First-principles data

When AuInTi [F-43m] (at T = 300 K) is calculated with r²SCAN, the cubic forces at classical thermal displacements percent of harmonic is 17, the four phonon percent of heat carrying phonons scattering is 7 and the tunnelling percent of conductivity is 1.
When CaNi$_{2}$O$_{6}$Te [R3] (at T = 600 K) is calculated with r²SCAN+U, the cubic forces at classical thermal displacements percent of harmonic is 20, the four phonon percent of heat carrying phonons scattering is 6 and the tunnelling percent of conductivity is 12.
We ran r²SCAN+U on LiMn4O8 [P212121] (at 600 K) and found that its cubic forces at classical thermal displacements percent of harmonic is 20, its four phonon percent of heat carrying phonons scattering is 4 and its tunnelling percent of conductivity is 12.
When dysprosium oxysulfate [C2/c] (at T = 600 K) is calculated with r²SCAN, the cubic forces at classical thermal displacements percent of harmonic is 18, the four phonon percent of heat carrying phonons scattering is 16 and the tunnelling percent of conductivity is 20.
When INaNiO$_{6}$ [P312] (at T = 600 K) is calculated with r²SCAN, the cubic forces at classical thermal displacements percent of harmonic is 19, the four phonon percent of heat carrying phonons scattering is 18 and the tunnelling percent of conductivity is 5.
We ran r²SCAN on N$_{2}$WZn [P6$_{3}$mc] (at T = 600 K) and found that its cubic forces at classical thermal displacements percent of harmonic is 16, its four phonon percent of heat carrying phonons scattering is 19 and its tunnelling percent of conductivity is 2.
We ran r²SCAN on beta-silver vanadium trioxide [Cm] (at T = 300 K) and found that its cubic forces at classical thermal displacements percent of harmonic is 16, its four phonon percent of heat carrying phonons scattering is 13 and its tunnelling percent of conductivity is 42.
When LVOP [Pnma] (at T = 600 K) is calculated with r²SCAN+U, the cubic forces at classical thermal displacements percent of harmonic is 20, the four phonon percent of heat carrying phonons scattering is 20 and the tunnelling percent of conductivity is 38.
We ran r²SCAN on CuCrZrS4 [Cm] (at 300 K) and found that its cubic forces at classical thermal displacements percent of harmonic is 20, its four phonon percent of heat carrying phonons scattering is 13 and its tunnelling percent of conductivity is 6.
When CaCuO$_{7}$P$_{2}$ [P2$_{1}$/c] (at T = 300 K) is calculated with r²SCAN, the cubic forces at classical thermal displacements percent of harmonic is 14, the four phonon percent of heat carrying phonons scattering is 6 and the tunnelling percent of conductivity is 18.
When Ba$_{3}$In$_{2}$P$_{4}$ [Pnnm] (at T = 600 K) is calculated with r²SCAN+rVV10, the cubic forces at classical thermal displacements percent of harmonic is 28, the four phonon percent of heat carrying phonons scattering is 9 and the tunnelling percent of conductivity is 10.
When Fe(SeO4)F [C2/c] (at 600 K) is calculated with r²SCAN+U, the cubic forces at classical thermal displacements percent of harmonic is 23, the four phonon percent of heat carrying phonons scattering is 30 and the tunnelling percent of conductivity is 31.
We ran r²SCAN on CrLa$_{2}$S$_{6}$Sc [P2$_{1}$/c] (at T = 300 K) and found that its cubic forces at classical thermal displacements percent of harmonic is 17, its four phonon percent of heat carrying phonons scattering is 6 and its tunnelling percent of conductivity is 10.
We ran r²SCAN on BaF$_{5}$Y [C2/c] (at T = 300 K) and found that its cubic forces at classical thermal displacements percent of harmonic is 18, its four phonon percent of heat carrying phonons scattering is 13 and its tunnelling percent of conductivity is 16.
When AsBe$_{2}$P$_{3}$Si$_{2}$ [C2] (at T = 600 K) is calculated with r²SCAN, the cubic forces at classical thermal displacements percent of harmonic is 20, the four phonon percent of heat carrying phonons scattering is 10 and the tunnelling percent of conductivity is 0.00.
We ran r²SCAN+rVV10 on cadmium dibromide [R-3m] (at T = 300 K) and found that its cubic forces at classical thermal displacements percent of harmonic is 25, its four phonon percent of heat carrying phonons scattering is 12 and its tunnelling percent of conductivity is 6.